Simulation summary

compound & case & functional & remark & result \\
\hline
amorphous In-Zn-O with In:Zn = 1:3 & Zn atom (bonded to 4 O; 2.33 Å from the defect) at interstitial H (charge +1; as a hydroxyl; nearest metals Zn at 2.3 Å, Zn at 2.5 Å, Zn at 2.5 Å, Zn at 2.5 Å and In at 2.6 Å) & r²SCAN & such values missed their lab check; a learned potential made the glass & quadrupole coupling C_Q of ⁶⁷Zn 18.7 MHz; field-gradient asymmetry η 0.69 \\
a-InGaZnO (In:Ga:Zn = 1:1:4) & Zn atom (bonded to 4 O; 3.91 Å from the defect) at an O vacancy (charge 0; the missing O was bonded to 4 Zn; nearest metals Zn at 1.6 Å, Zn at 1.7 Å, Zn at 1.8 Å, Zn at 1.8 Å and Ga at 3.5 Å) & r²SCAN & such values missed their lab check; a learned potential made the glass & quadrupole coupling C_Q of ⁶⁷Zn 12.0 MHz; field-gradient asymmetry η 0.46 \\
amorphous Ga-Zn-O with Ga:Zn = 2:1 & Zn atom (bonded to 4 O at 1.88 to 2.14 Å), quenched structure 4, no defects & LAK on r²SCAN geometries & such values missed their lab check; a learned potential made the glass & quadrupole coupling C_Q of ⁶⁷Zn 30.2 MHz \\
a-InGaZnO (In:Ga:Zn = 5:1:3) & Zn atom (bonded to 4 O at 1.97 to 2.04 Å), quenched structure 5, no defects & LAK on r²SCAN geometries & such values missed their lab check; a learned potential made the glass; the sign means little, as η is near 1 & quadrupole coupling C_Q of ⁶⁷Zn 9.8 MHz \\
amorphous In-Zn-O with In:Zn = 1:2 & Zn atom (bonded to 3 O and 1 H; to 3 O without the defect; 1.70 Å from the defect) at an O vacancy holding one H (charge +1; as H on metal; the missing O was bonded to 1 In and 3 Zn; nearest metals Zn at 1.9 Å, Zn at 2.0 Å, In at 2.3 Å, Zn at 2.6 Å and Zn at 3.4 Å) & LAK on r²SCAN geometries & such values missed their lab check; a learned potential made the glass; the sign means little, as η is near 1 & quadrupole coupling C_Q of ⁶⁷Zn 26.5 MHz \\
amorphous Ga-Zn-O with Ga:Zn = 1:1 & Zn atom (bonded to 4 O; 3.33 Å from the defect) at an O vacancy holding one H (charge -1; as H on metal; the missing O was bonded to 1 Ga and 3 Zn; nearest metals Zn at 1.7 Å, Ga at 1.7 Å, Zn at 1.8 Å, Zn at 2.1 Å and Zn at 3.7 Å) & HSE06 on r²SCAN geometries & such values missed their lab check; a learned potential made the glass; it may ionize in a larger cell; metals trap two of the electrons & quadrupole coupling C_Q of ⁶⁷Zn -22.0 MHz \\
amorphous Ga-Zn oxide (Ga:Zn = 1:2) & Zn atom (bonded to 4 O; 3.21 Å from the defect) at an O vacancy holding one H (charge -1; as H on metal; the missing O was bonded to 1 Ga and 2 Zn; nearest metals Zn at 1.4 Å, Ga at 1.6 Å, Zn at 2.3 Å, Zn at 3.2 Å and Zn at 3.3 Å) & HSE06 on r²SCAN geometries & such values missed their lab check; a learned potential made the glass; metals trap two of the electrons, and in HSE06 such forms are almost never as stable as charge +1 & quadrupole coupling C_Q of ⁶⁷Zn 19.7 MHz \\
amorphous Ga-Zn oxide (Ga:Zn = 1:5) & Zn atom (bonded to 4 O; 2.95 Å from the defect) at interstitial H (charge +1; as a hydroxyl; nearest metals Zn at 2.5 Å, Zn at 2.5 Å, Zn at 2.6 Å, Zn at 2.8 Å and Zn at 2.9 Å) & HSE06 on r²SCAN geometries & such values missed their lab check; a learned potential made the glass; includes a lasting rearrangement of the glass & quadrupole coupling C_Q of ⁶⁷Zn 33.1 MHz \\